With r2SCAN+rVV10, we obtain for Zr2TeSe3 in Cc an electron effective mass along [010] of 0.32 m₀, an effective mass of electrons at an angle of 7° to the crystallographic c axis of 0.43 m₀ and an electron effective mass at 7° from the normal to the bc plane of 0.91 m₀.

With HSE06, we obtain for Ni2AsSe3 in P-3m1 a calculated band gap E_g of 0.00 eV.

With r2SCAN+rVV10, we obtain for Li2CsBr3 in Pbcn a minimum Li–Br interatomic distance of 2.45 Å and a minimum Cs–Br interatomic distance of 3.72 Å.

Calculations on V2BiRb3O8 in P-3m1 with r²SCAN yield a mean Bader charge on rubidium atoms of 0.87 e, a mean Bader charge on bismuth atoms of 2.08 e, a mean Bader charge on vanadium atoms of 2.22 e and a mean Bader charge on oxygen atoms of -1.14 e.